Simulation summary

| Formula | Case | Method | Remark | Incorporation energy of ½N2 into the O vacancy (initial charge 0, final charge -1, Fermi energy at the CBM, negative if exothermic) [eV] | Incorporation energy of ½N2 into the O vacancy (initial charge +2, final charge -1, Fermi energy at the CBM, negative if exothermic) [eV] |
|---|---|---|---|---|---|
| substitutional nitrogen impurity (N_O) in an amorphous oxide of In and Ga in the atomic ratio 3:1 | O site, first shell in the undefected cell: 2 Ga at 1.89, 1.98 Å + 2 In at 2.15, 2.45 Å | r2SCAN | a learned potential made the glass; not checked against measurements, and a related check on crystals missed; one site in one model | 0.13 | 2.01 |